{"formula": "electron-impact ion-pair formation from gas-phase FeI2(CO)2 producing FeI2(CO)⁻ and CO⁺", "xc": "PBE0-D3(BJ)//ωB97X-D3(BJ)", "remark": "not checked against measurements; a ground state's spin is unsure", "thermochemical threshold energy at 0 K [eV]": 11.83}